First-principles data

r2SCAN+rVV10 gives C₃H₂₀N₄Te₁₀ [Fmm2] an electron effective mass of 0.94 electron masses. r²SCAN predicts that Sc₂GeO₄ [R-3m] has an electron effective mass of 0.63 electron masses. r²SCAN gives TiSSe [I212121] an electron effective mass of 1.21 electron masses. LDA gives Li₅PSe [P4/mmm] an electron effective mass of 0.48 electron masses. SG4 predicts that Sc₂GeO₅ [C2/c] (uniaxial strain ∥ [010]: +1%) has an electron effective mass of 0.84 electron masses. PBEsol gives Bi₂GeO₅ [Cmc2₁] (uniaxial strain ∥ [010]: -2.4%) an electron effective mass of 0.48 electron masses. rVV10 predicts that CH3F [P21/c] has an electron effective mass of 1.07 electron masses. optB88-vdW predicts that C22H10Cl4N2 [P-1] (at 1.5 GPa) has an electron effective mass of 1.83 electron masses.